## Co₈P₈Te₅Se₃ (P1, No. 1), (001) in-plane biaxial strain of -3%
GW (G0W0@PBEsol) results
theoretical smallest direct gap: 0.940 eV

## Ni₅GaP (P4/mmm, No. 123), (100) in-plane biaxial strain of +0.8%
HSE12 results
V/N: 11.2 A^3/atom

## C₂₈H₁₄I₂N₄ (P1̄, No. 2)
r²SCAN+D3(BJ) results
E_f: 0.05 eV/atom

## Nb₃Si₂ (P4/mbm, No. 127), (100) in-plane biaxial strain of +0.8%
DFT (PBEsol) results
DOS within ~0.2 eV of E_F: 0.692 states/eV per atom
elastic strain energy: 1.891 meV per atom
avg. in-plane stress (+ = tension): 2.845 GPa